Calculations on tetragonal Ni12Sn3Sb (P4/mmm) with DFT-r2SCAN yield a nickel 3d density of states at the Fermi energy per eV per nickel atom of 0.30, a tin 5s density of states at the Fermi energy per eV per tin atom of 0.002, a tin 5p density of states at the Fermi energy per eV per tin atom of 0.11, an antimony 5s density of states at the Fermi energy per eV per antimony atom of 0.005 and an antimony 5p density of states at the Fermi energy per eV per antimony atom of 0.23. With DFT-r2SCAN, we obtain for Ca2Pd5Au12 (R-3m) an occupation n_4d per Pd atom of 9.5, a palladium 4d band centre (filled states only, Fermi level at zero) of -2.27 eV, an occupation n_5d per Au atom of 9.8 and a gold 5d band centre (filled states only, Fermi level at zero) of -4.29 eV. Calculations on MnRh4Ga3 (Pmmm) with DFT-r2SCAN yield a worst-axis ρ0λ of 27.7 ×10⁻¹⁶ Ω m² and a spin polarization of the current of 21 %. Calculations on cubic Y4NiAg (F-43m) with DFT-r2SCAN yield an occupation n_4d per Y atom of 2.1, an yttrium 4d band centre (filled states only, Fermi level at zero) of -1.33 eV, an occupation n_3d per Ni atom of 8.9, a nickel 3d band centre (filled states only, Fermi level at zero) of -2.09 eV, an occupation n_4d per Ag atom of 9.7 and a silver 4d band centre (filled states only, Fermi level at zero) of -4.92 eV. With DFT-r2SCAN, we obtain for hexagonal PuO(CO3) (P6_3/mmc) an electron DOS mass mde of 11 m_0, a NC (300 K) of 9.2e+20 cm^-3, a spacing of the two lowest conduction bands in the spin channel of the CBM of 0.00 eV, a hole mass of 5.1 m_0, a hole DOS mass mdh of 9.1 m_0 and a valence band effective density of states Nv at 300 K of 6.9e+20 cm^-3. Calculations on monoclinic K3NaPu2O6 (C2/m) with DFT-r2SCAN yield a valence band effective density of states Nv at 300 K of 1e+20 cm^-3, a splitting between the top valence band and the next same-spin band of 0.24 eV and an E_VBM − E_VBM(opposite spin) of 2.31 eV. Calculations on orthorhombic MnPd4Au (Cmmm) with DFT-r2SCAN yield a manganese 3d density of states at the Fermi energy per eV per manganese atom of 0.12, a palladium 4d density of states at the Fermi energy per eV per palladium atom of 0.66 and a gold 5d density of states at the Fermi energy per eV per gold atom of 0.16. Calculations on triclinic NaTl2TiI6 (P1) with r²SCAN+U+rVV10 yield a minimum Ti–I interatomic distance of 2.81 Å, a minimum Na–I interatomic distance of 3.08 Å and a minimum Tl–I interatomic distance of 3.45 Å. Calculations on orthorhombic DyNpPo4 (Imm2) with r²SCAN+rVV10 yield a ΔEf of -1.00 eV per atom. Calculations on tetragonal Ba2MgPd4Ga3 (P-4m2) with DFT-r2SCAN yield a worst-axis ρ0λ of 22.4 ×10⁻¹⁶ Ω m². With DFT-r2SCAN, we obtain for Y3ScGe2C (Immm) an ε2^inter(0.5 eV) of 21, an ε2^inter(0.75 eV) of 23, an ε2^inter(1 eV) of 19, an ε2^inter(1.25 eV) of 15, an ε2^inter(1.5 eV) of 15 and an ε2^inter(2 eV) of 19. With DFT-r2SCAN, we obtain for tetragonal Pd2Zn (I4/mmm) a G of 56.5 GPa, an E of 152 GPa, a Poisson coefficient of 0.35, a density of 10.8 g/cm³, a bulk modulus −V(∂P/∂V) of 166 GPa and a Ranganathan–Ostoja-Starzewski anisotropy index of 1.4. With DFT-r2SCAN, we obtain for tetragonal Fe9ZnSi2 (I4/mmm) a net spin moment of 1.79 μ_B/atom. Calculations on hexagonal Zr4InPN2 (P-6m2) with DFT-r2SCAN yield a second-order elastic constant C11 of 279 GPa, a second-order elastic constant C12 of 92.5 GPa, a second-order elastic constant C13 of 101 GPa, a second-order elastic constant C33 of 286 GPa and a second-order elastic constant C44 of 112 GPa. With r²SCAN+rVV10, we obtain for monoclinic La3PSe2 (C2/c) an atomic volume of 27.9 Å³/atom. Calculations on trigonal SrB12H12 (P31c) with DFT-r2SCAN yield a ΔEf of -0.39 eV per atom.